First-principles data

Calculations on CsRbLi2Zn2O4 (C222) (+2% uniaxial strain along [001], other dimensions held) with TASK yield a calculated band-gap energy of 4.0 eV. Calculations on orthorhombic CuCo (Amm2, No. 38) with PBEsol+DMFT yield a calculated band-gap energy of 0.0 eV. Calculations on trigonal Zr3TiSSe7 (P3m1, No. 156) ((0001) in-plane biaxial strain of -0.5%) with HSE06+D3 yield a calculated band-gap energy of 0.6 eV. With HSE, we obtain for monoclinic SnNa2BaS2Se2 (C2, No. 5) a calculated band-gap energy of 3.1 eV. With HSE, we obtain for trigonal AuLaAs (P3m1, No. 156) a calculated band-gap energy of 0.0 eV. Calculations on monoclinic Hf3Sr2S8 (C2/m, No. 12) (under 2 GPa pressure) with DD-r2SCANH yield a calculated band-gap energy of 3.0 eV. Calculations on triclinic V2CuO6 (P-1, No. 2) with HSE yield a calculated band-gap energy of 3.0 eV. Calculations on triclinic Al4Cd3ZnAs4O4 (P1, No. 1) with evGW@r2SCAN yield a calculated band-gap energy of 1.4 eV. With TM, we obtain for rhombohedral Sc4SrBa2O9 (R-3m, No. 166) a calculated band-gap energy of 3.4 eV. Calculations on RbK4AuP2 (R-3m) with HSE yield a calculated band-gap energy of 1.8 eV. With WC+SOC, we obtain for rutile GeO2 a calculated band-gap energy of 1.7 eV. Experimentally, it has a band gap of 4.68 eV (rutile). With HSE, we obtain for orthorhombic Al2NP (Pmn21, No. 31) a calculated band-gap energy of 1.1 eV. With optB88-vdW, we obtain for tetragonal TaTl2SI5 (I4mm, No. 107) a calculated band-gap energy of 0.5 eV. With r²SCAN, we obtain for monoclinic MoV3 (C2/m, No. 12) a calculated band-gap energy of 0.0 eV. Calculations on PtRh3 (Pmm2) (on the lattice of PtAu3) with HSE yield a calculated band-gap energy of 0.0 eV. Calculations on monoclinic Cd2Pb4S3Se3 (C2/m, No. 12) (under uniaxial strain of +2.25% in the [010] direction) with GW (G₀W₀@r2SCAN) yield a calculated band-gap energy of 1.0 eV. Calculations on InBiO4 (Cmmm) (-0.75% biaxial strain in the (001) plane) with HISS yield a calculated band-gap energy of 2.3 eV. Calculations on YPdHgGe2 (I-4m2) (on the lattice of YPdZnGe2) with HSE yield a calculated band-gap energy of 0.0 eV. With evGW0@r2SCAN, we obtain for tetragonal ZnHgSe2 (I-42d, No. 122) a calculated band-gap energy of 0.9 eV. Calculations on Ca2GeSe3 (P-3m1) with HSE yield a calculated band-gap energy of 2.2 eV. With GW (G₀W₀@PBE), we obtain for cubic NbV (Fd-3m, No. 227) a calculated band-gap energy of 0.0 eV. With HSE, we obtain for orthorhombic Sn3Co2Mn (Cmmm, No. 65) ((100) in-plane biaxial strain of +2%) (remark: doubtful: it relaxed to a cell whose proportions differ from the given one's by over 8%) a calculated band-gap energy of 0.0 eV. Calculations on YZnPO (R-3m) (+4.5% shear strain between [1-100] and [11-20]) with HISS yield a calculated band-gap energy of 2.0 eV. Calculations on rhombohedral AuCa2O2Br (R-3m, No. 166) with v2-sregTM yield a calculated band-gap energy of 2.9 eV.